compound	space group	theory	V/N [Å³ per atom]
MgZn2STe2	Imm2	PET-MAD-S 1.6 (machine-learned potential)	26.7